Computed values

When HfZn3 (Cmcm, orthorhombic) is calculated with r2SCAN, the real relative permittivity (n² − k²) at 633 nm is -0.47 and the dielectric loss factor ε″ at 633 nm wavelength is 21. We ran r2SCAN on Au2ZnAl (P4mm) and found that its real relative permittivity (n² − k²) at 633 nm is -10 and its dielectric loss factor ε″ at 633 nm wavelength is 22.